{"compound": "InGaZnO₄ quenched into the amorphous state at 3 K ps⁻¹", "system": "O atom (bonded to 2 In and 1 Ga; 2.89 Å from the defect) at an O vacancy holding one H (charge +1; as H on metal; the missing O was bonded to 2 In and 2 Zn; nearest metals Zn at 1.9 Å, In at 2.0 Å, Zn at 2.3 Å, In at 2.4 Å and Ga at 3.4 Å)", "method": "DFT (r2SCAN)", "remark": "such values missed their lab check; a learned potential made the glass", "nuclear quadrupole coupling constant C_Q of ¹⁷O [MHz]": 3.26, "asymmetry parameter η of the electric field gradient tensor": 0.35}
{"compound": "ZrSiO4", "space_group": "I41/amd", "system": "F on O's site next to Y on Zr's site, charge +1, spin 1/2, about C1 symmetry, nucleus: O with 1 Si at 1.66 Å and 2 Zr at 2.23 to 2.28 Å, 2.44 Å from the atom with the most spin", "method": "DD-PBE0 on HSE06 geometries", "Fermi contact hyperfine coupling a_iso of ¹⁷O [MHz]": -41.5, "anisotropic ¹⁷O hyperfine coupling constant b (A∥ = a + 2b) [MHz]": -50.8, "N↑ − N↓ in the atom's Voronoi cell [electrons]": 0.308}
{"compound": "baddeleyite (ZrO₂)", "system": "Al_Zr-Si_Zr complex, charge -1, C1 symmetry, local vibrational mode: the 2nd highest of 3", "method": "DFT (r2SCAN)", "remark": "its lab check passed, but had no case like this", "harmonic vibrational frequency shift on substituting ³⁰Si for the defect's ²⁸Si [cm-1]": -10.7}
{"compound": "gas-phase proton-transfer reaction WO(OH)F₃ + H₂O → WO(OH)₂F₂ + HF", "method": "ωB97X-D3(BJ)", "internuclear separation of the reacting W–F bond in the first reactant [Å]": 1.87, "W–F Mayer bond order in the first reactant (reacting bond)": 0.97, "Hirshfeld partial charge on the W atom of the first reactant [e]": 0.98, "R_H–O (reacting bond in reactant 2) [Å]": 0.96, "Mayer bond order of the second reactant's reacting hydrogen–oxygen bond": 1.00}
{"compound": "one S atom on free-standing graphene with a single C vacancy", "method": "RPBE-D3(0) on r2SCAN+rVV10 geometries", "remark": "barely checked against measurements", "lowest-energy-site energy relative to adsorption on the pristine layer [eV]": -6.08}
{"compound": "N1 Ta1", "space_group": "P6̄2m, #189", "system": "interstitial Mo (Moᵢ) diffusion", "method": "optB86b-vdW on r2SCAN geometries", "remark": "not checked against measurements; may not be converged with the cell's size; a lower path may be missing", "formation energy of the highest transition state for Mo migration, referenced to bulk Mo [eV]": 11.11}
{"compound": "adsorbate-free Rh (111) facet", "system": "I atom (bonded to Ti, and to 2 Rh of the surface) of intact adsorbed TiI4, adsorption density 1.01 nm⁻²", "method": "PBEsol ΔSCF on r2SCAN+rVV10 geometries", "remark": "not checked against measurements; partly dissociated, with a bond stretched by over 18%; at best metastable, as a reacted form is lower", "core-level I 3d5/2 binding-energy shift (relative to I bonded to Ti in gaseous titanium tetraiodide, after adding the adsorbate-free surface's work function) [eV]": -1.02}
{"compound": "zinc-blende GaAs", "system": "Be_Ga-V_Ga complex, charge -1, Cs symmetry, local vibrational mode: the highest of 3", "method": "HSE06 at r2SCAN's lattice", "remark": "the ground state's spin is unsure", "vibrational wavenumber in the harmonic approximation using a cell with 64 sites and a single k point [cm-1]": 509}
{"compound": "α-Al2O3", "space_group": "R-3c", "system": "C on Al's site next to La on Al's site, charge 0, spin 1/2, about C1 symmetry", "method": "hybrid DFT (HSE06)", "total aluminum spin population [electrons]": 0.03, "total carbon spin population [electrons]": 0.69, "total lanthanum spin population [electrons]": 0.00, "total oxygen spin population [electrons]": 0.28}
{"compound": "non-crystalline In–Ga–Zn oxide with [In]:[Ga]:[Zn] = 2:3:1", "system": "O atom (bonded to 2 In and 1 Ga; 2.97 Å from the defect) at an O vacancy holding one H (charge -1; as H on metal; the missing O was bonded to 2 In and 2 Ga; nearest metals Ga at 1.8 Å, In at 2.4 Å, Ga at 2.5 Å, In at 3.1 Å and In at 3.3 Å)", "method": "DFT (r2SCAN)", "remark": "not checked against measurements; a learned potential made the glass; it may ionize in a larger cell; metals trap two of the electrons, and in HSE06 such forms are almost never as stable as charge +1; without the cell's charged background, about 0.2 eV higher per unit of positive charge; with the core hole its sign may differ", "O 1s binding energy shift in the initial-state approximation, relative to the O mean in the pristine film [eV]": 0.06, "initial-state ΔBE(O 1s) vs. the same atom without the defect [eV]": -0.24}
{"compound": "gas-phase formation of WO(CH₃)₂F₂ and Al(CH₃)₂F from WO(CH₃)F₃ and Al(CH₃)₃ via ligand exchange", "method": "r2SCAN-D4//ωB97X-D3(BJ) (ωB97X-V for some structures)", "remark": "not checked against measurements; the saddle lies below the separated products", "Δ‡H at 298 K (singlet PES, referenced to separated reactants) [kJ/mol]": -55.2}
{"compound": "amorphous In-Zn-O with In:Zn = 2:1", "system": "O atom (bonded to 2 In and 2 Zn; to 3 In and 2 Zn without the defect; 3.63 Å from the defect) at an O vacancy holding one H (charge -1; as H on metal; the missing O was bonded to 3 In; nearest metals In at 1.8 Å, In at 2.1 Å, In at 2.7 Å, In at 3.5 Å and In at 3.6 Å)", "method": "DFT (r2SCAN)", "remark": "not checked against measurements; a learned potential made the glass; it may ionize in a larger cell; metals trap two of the electrons, and in HSE06 such forms are almost never as stable as charge +1; without the cell's charged background, about 0.2 eV higher per unit of positive charge; with the core hole its sign may differ", "O 1s binding energy shift in the initial-state approximation, relative to the O mean in the pristine film [eV]": 0.09, "initial-state ΔBE(O 1s) vs. the same atom without the defect [eV]": 0.10}
{"compound": "Mo₃Si(110) surface reaction MoF₅* → MoF₄* + F* (Si-terminated slab, 8.9 at./nm² of preadsorbed Si)", "system": "cell cross-section 1.35 nm^2", "method": "rev-vdW-DF2", "molybdenum-fluorine distance in the activated complex (bond being broken) [Å]": 2.97, "absolute value of the transition-state imaginary frequency, frozen slab [cm-1]": 74, "net Bader charge on the adsorbate in the activated complex [e]": -1.63, "change in forward activation energy on including zero-point energy [eV]": -0.01}
{"compound": "Mg1 O1", "space_group": "Fm3̄m, #225", "system": "Ga_Mg-Sc_Mg complex, charge -1, spin 1/2, about C2v symmetry, nucleus: O with 5 Mg at 2.03 to 2.13 Å and 1 Sc at 2.20 Å, 2.2 Å from the atom with the most spin, mean of 2 alike", "method": "r2SCAN on HSE06 geometries", "N↑ − N↓ in the atom's Voronoi cell [electrons]": 0.041}
{"compound": "O2 Ti1", "space_group": "I4₁/amd, #141", "system": "anatase, pulled along [001] with all other stresses relaxed to zero", "method": "DFT (r2SCAN)", "d(Ti–O) of the most stretched bond at tensile strain ε = 0% [Å]": 1.986, "d(Ti–O) of the most stretched bond at tensile strain ε = 1% [Å]": 1.994, "d(Ti–O) of the most stretched bond at tensile strain ε = 2.5% [Å]": 2.007, "d(Ti–O) of the most stretched bond at tensile strain ε = 5% [Å]": 2.031, "d(Ti–O) of the most stretched bond at tensile strain ε = 7.5% [Å]": 2.056, "d(Ti–O) of the most stretched bond at tensile strain ε = 10% [Å]": 2.084}
{"compound": "monoclinic Ga₂O₃", "system": "Be_Ga center, Ga site, CN = 4 (O), d_avg = 1.84 Å, M = 2 μB (q = +1), 1 μB (q = 0)", "method": "hybrid DFT (HSE06)", "remark": "the same atoms are lower as another defect; the host also self-traps holes; such energies were too low in their lab check", "vertical absorption energy for exciting a valence band electron to the defect at charge +1 [eV]": 1.87}